Computed values

Within ωB97M-V/SMD//B3LYP-D4 with no outer waters, [Bi(NO3)(OH)(H2O)5]+ in aqueous media (distorted pentagonal bipyramidal, singlet, ligand bound by 1 O; ligand, in any protonation state: nitrate) is found to have an intrinsic atomic orbital charge on Bi of 1.80 e, an intrinsic atomic orbital charge on the NO3 ligand of -0.85 e, a mean intrinsic atomic orbital charge per water ligand of 0.12 e, an intrinsic atomic orbital charge on the hydroxide ligand of -0.54 e and an intrinsic atomic orbital charge on the most positive H of 0.432 e. Within ωB97M-V/SMD//B3LYP-D4 with no outer waters, aqueous [Bi(H3SiO4)(OH)(H2O)5]⁺ (distorted pentagonal bipyramidal, singlet, ligand bound by 1 O, protonated at O ×3; ligand, in any protonation state: silicate) is found to have an intrinsic atomic orbital charge on Bi of 1.75 e, an intrinsic atomic orbital charge on the H3SiO4 ligand of -0.57 e, a mean intrinsic atomic orbital charge per water ligand of 0.08 e, an intrinsic atomic orbital charge on the hydroxide ligand of -0.57 e and an intrinsic atomic orbital charge on the most positive H of 0.429 e. Within ωB97M-V/SMD//B3LYP-D4 with no outer waters, aqueous-phase [Bi(C6H5O2)(H2O)6]2+ (distorted pentagonal bipyramidal, singlet, ligand bound by 1 phenolic O, protonated at phenolic O; ligand, in any protonation state: catecholate) is found to have an intrinsic atomic orbital charge on Bi of 1.82 e, an intrinsic atomic orbital charge on the catecholate ligand of -0.54 e, a mean intrinsic atomic orbital charge per water ligand of 0.12 e and an intrinsic atomic orbital charge on the most positive H of 0.434 e.